| crystal | symmetry | system | method | ionisation energy [eV] |
|---|---|---|---|---|
| BaMg2FeH8 (barium magnesium iron hydride) | #164 | (0001) slab, top layer 3 H, then Mg, from the bulk band edges | HSE06 hybrid DFT | 5.6 |